crystal & space group & method & remark & ΔE$_{mix}$ vs. P21/m Sc$_{3}$BiS$_{6}$ and P21/m Sc$_{3}$BiSe$_{6}$ [meV atom⁻¹] \\
\hline
Sc3BiSeS5 & P21/m & HSE06 hybrid DFT & doubtful: it includes the strain energy of another functional's geometry & -0.582 \\